First-principles data

| compound | space group | method | remark | BSE absorption cross-section at the first F K-edge peak [Mb] |
|---|---|---|---|---|
| NO2F (nitryl fluoride) | C2/c, monoclinic | the Bethe-Salpeter equation for an X-ray absorption spectrum (on r2SCAN's bands) | - | 4.14 |
| α-Ba2ZrF8 | - | the Bethe-Salpeter equation for an X-ray absorption spectrum (on r2SCAN's bands) | - | 0.57 |
| α-krypton difluoride | - | the Bethe-Salpeter equation for an X-ray absorption spectrum (on r2SCAN's bands) | - | 3.31 |
| OF2 | Aea2 | the Bethe-Salpeter equation for an X-ray absorption spectrum (on r2SCAN's bands) | - | 5.32 |
| NF3 (nitrogen trifluoride) | P-1, triclinic | the Bethe-Salpeter equation for an X-ray absorption spectrum (on r2SCAN's bands) | at one of F's 3 sites | 4.82 |
| GaPO3ClF | P3, trigonal | the Bethe-Salpeter equation for an X-ray absorption spectrum (on r2SCAN's bands) | - | 1.54 |
| BaGa(BO3)F2 | P63/m, hexagonal | the Bethe-Salpeter equation for an X-ray absorption spectrum (on r2SCAN's bands) | - | 0.80 |
| CF4 (carbon tetrafluoride) | I-43m, cubic | the Bethe-Salpeter equation for an X-ray absorption spectrum (on r2SCAN's bands) | - | 3.70 |
| NOF3 (trifluoramine oxide) | P-3m1, trigonal | the Bethe-Salpeter equation for an X-ray absorption spectrum (on r2SCAN's bands) | - | 4.56 |